Computed values

[r2SCAN] orthorhombic Na₃NbOF₆ (P2₁2₁2₁, #19): closest Nb–O contact distance = 1.75 Å, closest Nb–F contact distance = 2.02 Å, closest Na–F contact distance = 2.23 Å
[r2SCAN] tetragonal CaNiGe₂Si (I4mm, #107): closest Ni–Si contact distance = 2.22 Å, closest Ni–Ge contact distance = 2.38 Å, closest Ca–Si contact distance = 3.11 Å
[r2SCAN] tetragonal La₃MnPd₁₂ (P4/mmm, #123): closest Mn–Pd contact distance = 2.74 Å, shortest Pd–Pd bond length = 2.74 Å, closest La–Pd contact distance = 2.95 Å
[r2SCAN] rhombohedral Ta₃Nb₃Ir₂ (R32, #155): closest Ta–Nb contact distance = 2.57 Å, closest Ta–Ir contact distance = 2.86 Å